DFT results

Al_Hf + V_O complex at the (110)-plane 180° domain wall in Pca2₁ orthorhombic HfO₂, with the tetragonal pattern reversed and the polar layers in register, charge +1, defect at (0, 0, 0) and (0.25, -0.25, 0.25) of the non-polar parent's cell, 3-fold O site, one defect per 73 Å² of wall, wall moving with oxygen crossing the cation plane by PBEsol on r2SCAN+rVV10 geometries (remark: not checked against measurements; depends on the cell's width) -> pristine-wall migration barrier for the same area of wall 0.276 eV